DFT results

1. Pca2_1 Hf0.5Zr0.5O2 (111) slab in vacuum (5 cation layers), polar axis c, Hf and Zr in alternate planes, with 1 × (O²⁻ added on the positive face and O²⁻ taken off on the negative face) per 45 Å² cell: r²SCAN+rVV10 (remark: not checked against measurements) average bond length of 4-fold coordinated O at the positive polar surface 2.17 Å, average Bader charge of 4-fold coordinated O on the positive polar surface -1.34 e